With PET-OMat-S (machine-learned potential), we obtain for copper(II) chromate (CuCrO₄) (Cmcm) (ε = +1.6% along [100], all other strain components zero) a ΔE vs. the undeformed cell of 1.444 meV per atom and a tension-positive uniaxial stress of 2.298 GPa.